Simulation summary

| crystal | space group | method | DOS near EF (about ±0.4 eV) [states/eV per atom] | Voigt–Reuss–Hill shear modulus [GPa] | aggregate Young's modulus Y (VRH) [GPa] | c11 [GPa] | c12 [GPa] | c13 [GPa] |
|---|---|---|---|---|---|---|---|---|
| B2 C1 Ni2 Sc1 | I4/mmm, no. 139 | GGA-PBEsol | 0.446 | 74.12 | 199.3 | 283.2 | 205.9 | 140.3 |